Simulation summary

rev-vdW-DF2 gives CH3CH2C on Ru(10-15) a q_ads (Bader) of -0.54 e, a Δφ on adsorption at 1.35 nm² per adsorbate of -0.22 eV and a highest adsorbate normal-mode frequency (harmonic approximation) of 3002 1/cm.